Computed values

DFT-r2SCAN run on GaAs (F-43m), Cr substituting for Ga at the Ga-core Lomer edge dislocation, Burgers vector 1/2⟨110⟩, line along ⟨110⟩, glide plane (001), core structure: 5/7 ring, one defect per 16.0 Å of line (remark: the crystal between the cell's cores is strongly sheared) finished: dNN(Cr) at the dislocation core, q = 0 = 2.44 Å, Löwdin atomic charge of Cr at the dislocation core (defect charge state 0) = 0.90 e, m_Hirshfeld(Cr) at the dislocation core, q = 0 = 3.24 μB, distance of the lowest-energy site from the dislocation core centre, charge state 0 = 5.0 Å, excess Voronoi volume, in the undecorated dislocation core, of the lowest-energy site for defect charge 0 = 1.5 %